{"formula": "magnesium substituting for copper at the Σ5 (310)[001] symmetric tilt grain boundary in θ-CuAl2", "case": "substituting for Cu 2.0 Å from the boundary plane, one solute atom per 0.91 nm²", "xc": "DFT (r2SCAN)", "remark": "not checked against measurements", "segregation energy relative to a substitutional site in bulk CuAl2 (negative = favorable segregation) [eV]": -0.21}